Simulation summary

a-In–Ga–Zn–O with cation ratio In:Ga:Zn = 3:2:1, In atom (bonded to 6 O; 3.16 Å from the defect) at interstitial H (charge -1; as H on metal; nearest metals In at 1.8 Å, In at 2.2 Å, Zn at 2.8 Å, In at 3.2 Å and Ga at 3.4 Å); HSE06 on r2SCAN geometries (remark: such values missed their lab check, which had only other elements; a learned potential made the glass; usually not the lowest form at this charge); indium-115 quadrupolar coupling C_Q: 164 MHz
diamond (C), substitutional sulfur paired with a carbon interstitial, charge +1, spin 1/2, about C1 symmetry, nucleus: C with 4 C at 1.47 to 1.60 Å, 2.16 Å from the atom with the most spin; DD-PBE0 on HSE06 geometries; ¹³C isotropic hyperfine parameter a_iso: 67.0 MHz; dipolar part of the ¹³C hyperfine interaction, (A∥ − A_iso)/2: 5.70 MHz; atomic spin population (Voronoi partitioning): 0.044 electrons
a-In–Ga–Zn–O with cation ratio In:Ga:Zn = 1:3:2, In atom (bonded to 6 O; 3.65 Å from the defect) at an O vacancy (charge 0; the missing O was bonded to 2 Ga and 1 Zn; nearest metals Ga at 1.5 Å, Ga at 1.5 Å, Zn at 2.0 Å, Ga at 2.9 Å and Zn at 3.5 Å); HSE06 on r2SCAN geometries (remark: such values missed their lab check, which had only other elements; a learned potential made the glass); indium-115 quadrupolar coupling C_Q: 120 MHz
Br⁻ coordination to aqueous [Mn(H2O)6]²⁺ forming [MnBr(H2O)5]⁺ and releasing H2O; ωB97M-V/SMD//B3LYP-D4 with 12 explicit outer waters (remark: this method missed its lab check; the method's mean absolute error on like measurements is 2.5 log units); log K for binding at 25 °C: -0.1; ΔG° of reaction at 25 °C: 0.6 kJ mol⁻¹
GaN(0001) surface with spectator H adatoms away from the reaction site, reaction GeH4(g) + NH2* → NH(GeH3)* + H2(g) (exchange with a surface group; the two bonds swap partners) at a surface Ga atom, θ_H = 0.75 ML, neighbouring Ga site occupied by H, cell area 1.05 nm²; transition-state theory on RPBE//r2SCAN+rVV10 (remark: not checked against measurements; the surface rearranged as it relaxed); log₁₀ of the rate of crossing the barrier from the gas, per free site, in s⁻¹, at p = 1 Torr and T = 700 °C: -1.5; log₁₀ of the rate of crossing the barrier from the gas, per free site, in s⁻¹, at p = 1 Torr and T = 900 °C: -0.8; log₁₀ of the rate of crossing the barrier from the gas, per free site, in s⁻¹, at p = 1 Torr and T = 1100 °C: -0.2; log10(k/s⁻¹) from an intermediate at 700 °C: 6.6; log10(k/s⁻¹) from an intermediate at 900 °C: 7.7; log10(k/s⁻¹) from an intermediate at 1100 °C: 8.4
dissociation of adsorbed BI3 into adsorbed BI2 and I on Mo(321); RPBE//rev-vdW-DF2 (remark: the saddle is mainly another motion than the bond's breaking; a reactant or product has no intact minimum; further bonds break past the saddle); apparent activation barrier, referenced to the gas-phase reactant: -0.72 eV
Q³ α-cristobalite SiO2(101) surface (4.9 SiOH nm⁻²), band of the antisymmetric Si-C stretch of CH3 bonded to Si (mixed with the motion of the slab's own bonds; rock of CH3 bonded to Si; 2 modes per cell) at the reacting site before the step O-SiMe3* + SiCl4 → O-SiCl3* + SiMe3Cl (earlier: SiMe3(NMe2) binds at O-H and loses NMe2 as HNMe2), cell area 1.6 nm²; HSE06-D3(BJ) (remark: such values missed their lab check in r2SCAN+rVV10; less sure, as it couples to atoms that were held); intensity-weighted mean harmonic frequency: 696 cm⁻¹
reaction Ni(Me-amd)2* → Ni(CH3NC(CH3)NCH2)(Me-amd)* + H* on Ni/Si-terminated NiSi(111) precovered with 5.2 Cl per nm², 1.54 nm² cell, Me-amd: N,N'-dimethylacetamidinate; rev-vdW-DF2 (remark: the layer rearranges into a higher form than its reference, and a lower one may exist; the search may have missed a lower arrangement of the layer); stretched C-H bond length in the TS geometry (bond breaking): 1.64 Å; transition-state imaginary-mode wavenumber with immobile slab atoms, sign dropped: 767 cm⁻¹; net charge on the adsorbate at the saddle point (Bader partitioning): -1.53 e; E_ZPE(TS) − E_ZPE(IS): -0.15 eV
4H-SiC, scandium-on-silicon substitution paired with a carbon-site vacancy, hk configuration, C(h) and Si(k) sites, total magnetic moment 0 μ_B for q = +1 and 1 μ_B for q = 0; DD-r2SCAN (remark: such values missed their lab check); luminescence band width at 0 K for capture of an electron by the defect with charge +1: 0.38 eV; spectral width of the emission at T = 0 K (h⁺ capture, initial q = 0): 0.40 eV
gaseous MoBr, name: molybdenum monobromide; binary-encounter-Bethe (BEB) theory on G0W0 levels//ωB97X-D3(BJ) (remark: not checked against measurements); peak electron-impact total ionization cross section (TICS): 11.7 Å²; electron energy at the ionization cross section maximum: 58 eV
cubic Al1 Ru1 (space group Pm-3m), kink in the [1-11]-oriented step on the (110) surface, unreconstructed (6 5 -2) vicinal slab, 8.6 Å between kinks, 8.0 Å terraces, kink with a deficit of 0.5 Al atoms relative to the crystal and its terraces, 11-fold coordinated Al (neighbours within 3.09 Å); GGA-PBEsol; z − z_bulk (z along the outward normal of the vicinal surface): 0.00 Å; mean bond strain with respect to the bulk crystal: -0.2 %
Al(CH3)I* dissociating to Al(CH3)* + I* on Al/Cu-terminated η2-CuAl(001) (b < c < a); harmonic transition-state theory on rev-vdW-DF2 (remark: this method missed its lab check on barriers; the saddle has no imaginary mode on a rigid slab); log10 k_fwd (s⁻¹) at 200 °C: 10.2; log10 k_fwd (s⁻¹) at 300 °C: 10.6; log10 k_fwd (s⁻¹) at 400 °C: 10.9; log10 of the site-normalized backward rate constant in s⁻¹ at unit coverages, 300 °C: 9.7